Calculated properties

r²SCAN gives the (100) surface of HoPt2Si (Pnma) (ending in Ho over Si) a specific surface energy of 1.63 J/m².